Simulation summary

Crystal, Space group, System, Method, Remark, CBM effective mass [mₑ]
CdZnSe2, P3m1, -, DFT-PBEsol, -, 0.07
KBiHf2O6, Pmm2, uniaxial strain ε = -1.5% along [010], DFT-r2SCAN, doubtful, 1.24
Ba2ZrTiO6, Fm-3m, at 10 gigapascals, DFT-r2SCAN, -, 0.62
BiNbO4, Cmmm, -, DFT-PBE, -, 0.52